{"compound": "double perovskite Ba2LuRuO6", "system": "P-1 symmetry prior to optimization", "method": "SOGGA", "remark": "not the ground state", "energy of formation [eV/atom]": -2.53}
{"compound": "Co3CuAl4", "space_group": "P3m1", "method": "HSE", "remark": "doubtful: it includes the strain energy of another functional's geometry", "energy of formation [eV/atom]": -0.07}
{"compound": "SrAg2GeS3Se", "space_group": "P2_1", "method": "optB88-vdW", "remark": "doubtful: it includes the strain energy of another functional's geometry", "energy of formation [eV/atom]": -0.86}
{"compound": "LaPtPdAl2", "space_group": "P4/nmm", "method": "PET-OMat-S (machine-learned potential)", "energy of formation [eV/atom]": -1.02}
{"compound": "Ta2MoPt", "space_group": "P4/mmm", "method": "HSE", "energy of formation [eV/atom]": -0.46}
{"compound": "CaIr2In7", "space_group": "I4/mmm", "method": "r²SCAN", "energy of formation [eV/atom]": -0.35}
{"compound": "SrIr3Ga2", "space_group": "P6/mmm", "method": "SCAN+rVV10", "remark": "doubtful: it includes the strain energy of another functional's geometry", "energy of formation [eV/atom]": -0.51}
{"compound": "Bi2TeSe2", "space_group": "C2/m", "lab value": "Bi2TeSe2 (R-3m): formation enthalpy -128 kJ/mol", "method": "rev-vdW-DF2", "energy of formation [eV/atom]": -0.34}
{"compound": "Sr5Cd", "space_group": "P4/mmm", "method": "SevenNet-0 (machine-learned potential)", "energy of formation [eV/atom]": -0.12}
{"compound": "Ru2CoNiAl4", "space_group": "I-4m2", "method": "r²SCAN", "energy of formation [eV/atom]": -0.70}
{"compound": "RbBeP", "space_group": "P6_3/mmc", "method": "GGA-PBEsol", "energy of formation [eV/atom]": -0.37}
{"compound": "BaAl2ZrO6", "space_group": "P2_1/c", "method": "r²SCAN", "energy of formation [eV/atom]": -3.36}